Calculated properties

According to r2SCAN meta-GGA, the (130) surface of LaAgAl2 in Cmcm has a surface formation energy of 1.15 J m-2.